First-principles data

Crystal, Space group, System, Functional, Result, measured
Mg2SnS3, P-3m1, -, PBEsol, crystal density 3.716 g/cc; nearest-neighbor distance averaged over all atoms 2.657 Å; unit-cell edge length a 3.785 Å; unit-cell edge length c 9.490 Å; avg. NN distance at the Mg site (6 neighbors) 2.622 Å, -
KRbAg2ZrTe4, "P2, monoclinic", -, HSE06, crystal density 4.898 g/cc; nearest-neighbor distance averaged over all atoms 3.004 Å; unit-cell edge length a 6.559 Å; b lattice parameter 6.543 Å; unit-cell edge length c 8.059 Å; conventional unit cell angle β 112.6 °, -
CsKTe, "R-3m, rhombohedral", -, r2SCAN, crystal density 3.147 g/cc; nearest-neighbor distance averaged over all atoms 3.591 Å; unit-cell edge length a 6.017 Å; unit-cell edge length c 30.26 Å; avg. NN distance at the Te site (8 neighbors) 3.720 Å, -
Na4AuI2Cl, "P2/m, monoclinic", -, r2SCAN, crystal density 4.145 g/cc; nearest-neighbor distance averaged over all atoms 3.002 Å; unit-cell edge length a 7.436 Å; b lattice parameter 4.349 Å; unit-cell edge length c 7.607 Å; conventional unit cell angle β 109.7 °, -
Al2NP, "P3m1, trigonal", -, r2SCAN, crystal density 2.737 g/cc; nearest-neighbor distance averaged over all atoms 2.040 Å; unit-cell edge length a 3.485 Å; unit-cell edge length c 11.42 Å; mean first-shell distance at the Al site 2.124 Å, -
cadmoselite (cadmium selenide), -, -, PBEsol, crystal density 5.624 g/cc; nearest-neighbor distance averaged over all atoms 2.636 Å; unit-cell edge length a 4.309 Å; unit-cell edge length c 7.030 Å; closest interatomic contact involving cadmium 2.636 Å, "density 5.66 g/cm³ (cadmoselite, wurtzite type, X-ray density), a = 6.05 Å"
CaTlSbI4Br2, "C2, monoclinic", -, r2SCAN, crystal density 4.467 g/cc; nearest-neighbor distance averaged over all atoms 2.987 Å; unit-cell edge length a 7.696 Å; b lattice parameter 13.33 Å; unit-cell edge length c 7.490 Å; conventional unit cell angle β 91.22 °, -
TiCoIrAl, Pmmm, -, PBEsol, crystal density 10.27 g/cc; nearest-neighbor distance averaged over all atoms 2.566 Å; unit-cell edge length a 2.981 Å; b lattice parameter 4.177 Å; unit-cell edge length c 4.233 Å; avg. NN distance at the Ir site (14 neighbors) 2.748 Å, -
Ca2HfTaSb4, "P2/m, monoclinic", -, r2SCAN, crystal density 7.122 g/cc; nearest-neighbor distance averaged over all atoms 2.934 Å; unit-cell edge length a 7.145 Å; b lattice parameter 4.115 Å; unit-cell edge length c 7.720 Å; conventional unit cell angle β 107.9 °, -
Al4P2AsSb, "I-4, tetragonal", -, HSE06, crystal density 3.300 g/cc; nearest-neighbor distance averaged over all atoms 2.424 Å; unit-cell edge length a 5.701 Å; unit-cell edge length c 11.35 Å; average nearest-neighbor distance around Al (CN = 4) 2.469 Å, -
InAl3Sb3As, "R3m, rhombohedral", -, r2SCAN, crystal density 4.535 g/cc; nearest-neighbor distance averaged over all atoms 2.618 Å; unit-cell edge length a 4.347 Å; unit-cell edge length c 42.69 Å; avg. NN distance at the Sb site (4 neighbors) 2.699 Å, -
Fe3Ni4Ge, "P4/mmm, tetragonal", pressure: 8 GPa, r2SCAN, crystal density 9.007 g/cc; nearest-neighbor distance averaged over all atoms 2.487 Å; avg. NN distance at the Ni site (8 neighbors) 2.488 Å, -
Ba4BiAsO8, "Cmmm, orthorhombic", -, r2SCAN, crystal density 6.811 g/cc; nearest-neighbor distance averaged over all atoms 2.197 Å; unit-cell edge length a 5.858 Å; b lattice parameter 13.50 Å; unit-cell edge length c 5.925 Å; avg. NN distance at the As site (6 neighbors) 1.874 Å, -
YSc3S4, "Pm-3m, cubic", -, r2SCAN, crystal density 3.902 g/cc; nearest-neighbor distance averaged over all atoms 2.656 Å; unit-cell edge length a 5.311 Å; average nearest-neighbor distance around Sc (CN = 6) 2.656 Å; average nearest-neighbor distance around Y (CN = 6) 2.656 Å, -
Cd7S2Se2Te3, "R3m, rhombohedral", -, PBEsol, crystal density 5.581 g/cc; nearest-neighbor distance averaged over all atoms 2.632 Å; unit-cell edge length a 4.371 Å; unit-cell edge length c 75.09 Å; avg. NN distance at the Cd site (4 neighbors) 2.683 Å, -
HfRuTiSi2, "I-4m2, tetragonal", -, PBEsol, crystal density 8.217 g/cc; nearest-neighbor distance averaged over all atoms 2.471 Å; unit-cell edge length a 3.815 Å; unit-cell edge length c 10.65 Å; avg. NN distance at the Ti site (4 neighbors) 2.444 Å, -